Simulation summary

r2SCAN meta-GGA predicts that Sr2RuRh3Si4 in P-4m2 has a single-crystal elastic constant C11 of 226 GPa, a single-crystal elastic constant C12 of 95.9 GPa, a single-crystal elastic constant C13 of 47.7 GPa, a single-crystal elastic constant C33 of 86.9 GPa, a single-crystal elastic constant C44 of 75.2 GPa and a single-crystal elastic constant C66 of 114 GPa.
r2SCAN meta-GGA predicts that ScNb3C4 in Cmmm has a single-crystal elastic constant C11 of 532 GPa, a single-crystal elastic constant C12 of 120 GPa, a single-crystal elastic constant C13 of 170 GPa, a single-crystal elastic constant C22 of 603 GPa, a single-crystal elastic constant C23 of 114 GPa and a single-crystal elastic constant C33 of 545 GPa.
r2SCAN meta-GGA gives CuNiAsS2 in Cmc21 a single-crystal elastic constant C11 of 159 GPa, a single-crystal elastic constant C12 of 91.2 GPa, a single-crystal elastic constant C13 of 53.7 GPa, a single-crystal elastic constant C22 of 175 GPa, a single-crystal elastic constant C23 of 64.5 GPa and a single-crystal elastic constant C33 of 214 GPa.
r2SCAN meta-GGA predicts that Zr2RuPdSb2 in I-42d has a single-crystal elastic constant C11 of 218 GPa, a single-crystal elastic constant C12 of 100 GPa, a single-crystal elastic constant C13 of 101 GPa, a single-crystal elastic constant C33 of 223 GPa, a single-crystal elastic constant C44 of 67.3 GPa and a single-crystal elastic constant C66 of 65.4 GPa.
r2SCAN meta-GGA predicts that NaTm(SO4)2 in P21/m has a single-crystal elastic constant C44 of 20.1 GPa, a single-crystal elastic constant C55 of 34.1 GPa, a single-crystal elastic constant C66 of 19.7 GPa, a single-crystal elastic constant C15 of -0.4 GPa, a single-crystal elastic constant C25 of 4.8 GPa and a single-crystal elastic constant C35 of 8.4 GPa.
r2SCAN meta-GGA predicts that YSc2Zr3N6 in C2/m has a single-crystal elastic constant C46 of 12.0 GPa.
r2SCAN meta-GGA gives BaCaRu2Si2 in P4mm a single-crystal elastic constant C11 of 150 GPa, a single-crystal elastic constant C12 of 46.1 GPa, a single-crystal elastic constant C13 of 21.0 GPa, a single-crystal elastic constant C33 of 18.9 GPa, a single-crystal elastic constant C44 of 20.5 GPa and a single-crystal elastic constant C66 of 76.1 GPa.
r2SCAN+rVV10 predicts that La5IrS4 in I4/mmm has a single-crystal elastic constant C11 of 123 GPa, a single-crystal elastic constant C12 of 76.4 GPa, a single-crystal elastic constant C13 of 41.3 GPa, a single-crystal elastic constant C33 of 187 GPa, a single-crystal elastic constant C44 of 29.9 GPa and a single-crystal elastic constant C66 of 72.7 GPa.
r2SCAN meta-GGA predicts that PN2H in P2/c has a single-crystal elastic constant C46 of -31.9 GPa.
r2SCAN meta-GGA predicts that Sr2Ca3P4 in P21/c has a single-crystal elastic constant C46 of 9.5 GPa.
r2SCAN+rVV10 predicts that Sr6In2NF in Fm-3m has a single-crystal elastic constant C11 of 58.5 GPa, a single-crystal elastic constant C12 of 25.5 GPa and a single-crystal elastic constant C44 of 30.7 GPa.
r2SCAN meta-GGA gives NiPt3Zn4 in I4/mmm a single-crystal elastic constant C11 of 266 GPa, a single-crystal elastic constant C12 of 146 GPa, a single-crystal elastic constant C13 of 164 GPa, a single-crystal elastic constant C33 of 222 GPa, a single-crystal elastic constant C44 of 89.1 GPa and a single-crystal elastic constant C66 of 99.9 GPa.
r2SCAN meta-GGA gives Sc3Ir2Cu in P4/mmm a single-crystal elastic constant C11 of 243 GPa, a single-crystal elastic constant C12 of 90.2 GPa, a single-crystal elastic constant C13 of 102 GPa, a single-crystal elastic constant C33 of 199 GPa, a single-crystal elastic constant C44 of 72.6 GPa and a single-crystal elastic constant C66 of 66.2 GPa.
r2SCAN meta-GGA gives Al in P-62m a single-crystal elastic constant C11 of 124 GPa, a single-crystal elastic constant C12 of 78.3 GPa, a single-crystal elastic constant C13 of 56.3 GPa, a single-crystal elastic constant C33 of 148 GPa and a single-crystal elastic constant C44 of 10.5 GPa.
r2SCAN meta-GGA gives Sc5TiZn6 in Cmmm a single-crystal elastic constant C44 of 78.4 GPa, a single-crystal elastic constant C55 of 75.2 GPa and a single-crystal elastic constant C66 of 21.5 GPa.
r2SCAN meta-GGA gives Ta2Ir2AlSb in I-42d a single-crystal elastic constant C11 of 300 GPa, a single-crystal elastic constant C12 of 151 GPa, a single-crystal elastic constant C13 of 149 GPa, a single-crystal elastic constant C33 of 296 GPa, a single-crystal elastic constant C44 of 97.5 GPa and a single-crystal elastic constant C66 of 98.1 GPa.
r2SCAN meta-GGA predicts that Zr3Co2Ge4 in C2/m has a single-crystal elastic constant C11 of 211 GPa, a single-crystal elastic constant C12 of 123 GPa, a single-crystal elastic constant C13 of 74.4 GPa, a single-crystal elastic constant C22 of 244 GPa, a single-crystal elastic constant C23 of 76.4 GPa and a single-crystal elastic constant C33 of 298 GPa.
r2SCAN meta-GGA predicts that BaMn2N3 in Cmcm has a single-crystal elastic constant C44 of 5.2 GPa, a single-crystal elastic constant C55 of 7.9 GPa and a single-crystal elastic constant C66 of 20.1 GPa.
r2SCAN meta-GGA predicts that Sc4NS3 in Cmmm has a single-crystal elastic constant C11 of 217 GPa, a single-crystal elastic constant C12 of 56.8 GPa, a single-crystal elastic constant C13 of 86.0 GPa, a single-crystal elastic constant C22 of 250 GPa, a single-crystal elastic constant C23 of 43.6 GPa and a single-crystal elastic constant C33 of 234 GPa.
r2SCAN meta-GGA predicts that Ba2LaSbO6 in Fm-3m has a single-crystal elastic constant C11 of 256 GPa, a single-crystal elastic constant C12 of 68.2 GPa and a single-crystal elastic constant C44 of 39.7 GPa.
r2SCAN meta-GGA gives Fe3Rh4Zn in Pmmm a single-crystal elastic constant C11 of 315 GPa, a single-crystal elastic constant C12 of 158 GPa, a single-crystal elastic constant C13 of 160 GPa, a single-crystal elastic constant C22 of 358 GPa, a single-crystal elastic constant C23 of 113 GPa and a single-crystal elastic constant C33 of 358 GPa.
r2SCAN+rVV10 gives Ba2MgAl2Sb4 in C2/m a single-crystal elastic constant C46 of 7.2 GPa.
r2SCAN meta-GGA gives La2Y7 in P-31m a single-crystal elastic constant C11 of 68.8 GPa, a single-crystal elastic constant C12 of 16.0 GPa, a single-crystal elastic constant C13 of 16.0 GPa, a single-crystal elastic constant C33 of 71.3 GPa, a single-crystal elastic constant C44 of 20.0 GPa and a single-crystal elastic constant C15 of 11.8 GPa.
r2SCAN meta-GGA predicts that ordered W0.5Mo0.5O3 in Amm2 has a single-crystal elastic constant C44 of 42.1 GPa, a single-crystal elastic constant C55 of 65.1 GPa and a single-crystal elastic constant C66 of 64.2 GPa.